{"formula": "Sr2Cu3ZnSn4", "sg": "P-4m2", "xc": "r²SCAN", "optical absorption per unit volume of a small spherical particle in water between 400 and 700 nm [μm²/μm³]": 18, "optical absorption per unit volume of a small spherical particle in water between 700 and 1350 nm [μm²/μm³]": 8.5}
{"formula": "orthorhombic Ac2FeN3", "sg": "Immm", "xc": "r²SCAN", "CBM effective mass [m₀]": 0.50}
{"formula": "Ti3Au2In3", "sg": "P-62m", "xc": "r²SCAN", "shortest Ti–Au bond length [Å]": 2.78, "shortest Au–In bond length [Å]": 2.93}
{"formula": "Cs2Na(NH2)3", "sg": "P42/m", "xc": "r²SCAN", "hole effective mass in the ab plane [m₀]": 3.7, "hole mass parallel to the c-axis [m₀]": 18}
{"formula": "monoclinic BaO8P2Rh", "sg": "C2/m", "xc": "r²SCAN", "Pugh's ratio B/G": 1.79, "longitudinal sound velocity [km/s]": 5.39, "vt [km/s]": 3.05, "mean sound velocity vm [km/s]": 3.39, "T_Debye [K]": 424, "minimum lattice thermal conductivity [W m-1 K-1]": 1.1}
{"formula": "monoclinic GaTe4Zr2", "sg": "P2/m", "xc": "r2SCAN+rVV10", "interband ε2 at 0.5 eV": 2.0, "interband ε2 at 0.75 eV": 4.0, "interband ε2 at 1 eV": 11, "interband ε2 at 1.25 eV": 15, "interband ε2 at 1.5 eV": 14, "interband ε2 at 2 eV": 6.4}
{"formula": "Y3Rh4In7", "sg": "C2/m", "xc": "r²SCAN", "free-carrier plasma frequency [eV]": 3.50, "rms Fermi velocity ⟨v_F²⟩^(1/2) [×10⁵ m/s]": 4.52, "ρ0λ product [×10⁻¹⁶ Ω m²]": 19.3, "minimum plasma frequency [eV]": 2.42, "plasma frequency along the direction where it is highest [eV]": 4.57, "ρλ along the most favorable axis [×10⁻¹⁶ Ω m²]": 11.9}
{"formula": "triclinic lithium tantalate", "sg": "P-1", "xc": "r²SCAN", "electron effective mass at 17° from c* [m₀]": 2.8, "effective electron mass at 7° to the [110] direction [m₀]": 5.2, "effective electron mass at 17° to the [1−10] direction [m₀]": 16}